Computed values

BiMg<sub>2</sub>VO<sub>6</sub> in No. 63 | DFT-HSE06 | calculated minimum direct band gap: 4.69 eV